* C (Fd-3m), Al on C's site next to interstitial C, charge -2, spin 1/2, about Cs symmetry, nucleus: C with 4 C at 1.43 to 1.60 Å, 2.25 Å from the atom with the most spin, mean of 2 alike: DD-PBE0 on HSE06 geometries isotropic ¹³C hyperfine coupling constant 34.3 MHz, anisotropic ¹³C HFC A_aniso (A∥ = A_iso + 2A_aniso) 3.29 MHz, net unpaired spin inside the atomic Voronoi polyhedron 0.028 electrons
* 4H-silicon carbide, chlorine dopant on a carbon site paired with a scandium dopant on a silicon site, 4H polytype, charge -1, spin 1/2, on the hexagonal site of C and the quasi-cubic site of Si, about C1 symmetry, nucleus: C with 4 Si at 1.83 to 1.90 Å, 1.83 Å from the atom with the most spin: HSE06 isotropic ¹³C hyperfine coupling constant 29.4 MHz, anisotropic ¹³C HFC A_aniso (A∥ = A_iso + 2A_aniso) 1.84 MHz, net unpaired spin inside the atomic Voronoi polyhedron 0.030 electrons, atomic s spin population ρs (PAW sphere) 0.004 electrons, spin-up minus spin-down p occupation in the atom's PAW sphere 0.004 electrons